At the GGA-PBEsol level, Co8AsP3 [Pm] shows a mean nearest-neighbour (NN) distance of phosphorus for a coordination number of 9 of 2.292 angstrom and a mean nearest-neighbour (NN) distance of arsenic for a coordination number of 9 of 2.371 angstrom.